Calculated properties

the gas-phase ligand exchange Ti(N(CH3)2)4 + BH3 → TiH(N(CH3)2)3 + BH2N(CH3)2 was studied in transition-state theory with Eckart tunneling on r2SCAN-D4//ωB97X-D3(BJ) (remark: not checked against measurements; in ωB97M-V at 300 °C it's limited by collisions, so only an upper bound; overstated, as the saddle lies below the reactants), where its log10 of the rate constant in cm³ molecule⁻¹ s⁻¹ (100 °C, high-pressure limit) equals -9.2, its log10 of the rate constant in cm³ molecule⁻¹ s⁻¹ (200 °C, high-pressure limit) equals -9.2, its log10 of the rate constant in cm³ molecule⁻¹ s⁻¹ (300 °C, high-pressure limit) equals -9.1 and its log10 of the rate constant in cm³ molecule⁻¹ s⁻¹ (400 °C, high-pressure limit) equals -9.1. Within HSE, a Rh substitutional on Ga in gallium nitride (GaN) (net spin 1 μB at charge +1 and 2 μB at charge 0) (remark: such energies were too low in their lab check) is found to have a vertical emission energy if radiative (electron capture at charge +1) of 1.15 eV, a vertical photoionization energy (electron release from charge 0) of 2.36 eV, a vertical emission energy if radiative (hole capture at charge 0) of 0.85 eV and a vertical photoionization energy (hole release from charge +1) of 2.06 eV.